Computed values

formula; symmetry; system; functional; remark; formation enthalpy [eV]
LaCu6Si2; P4/mmm; neutral Cu vacancy (8-fold site), 36-atom cell, from the pure elements; r2SCAN+SOC; doubtful: it includes the strain energy of another functional's geometry; 0.76
PtCu2Al; I-4m2; neutral missing Pt atom, vs. pure elements, 32 atoms/cell; PET-OMAD-S (machine-learned potential); -; 2.35